- Fe6Al2B (P-62m): r²SCAN magnetization M 1.6 μ_B/atom
- wollastonite-2M (calcium metasilicate): r²SCAN magnetization M 0.0 μ_B/atom
- hexagonal Na₂MgSn (P6₃/mmc, no. 194): r²SCAN magnetization M 0.0 μ_B/atom
- orthorhombic Ti₂Ta₃B₆ (Cmmm, no. 65): r²SCAN magnetization M 0.0 μ_B/atom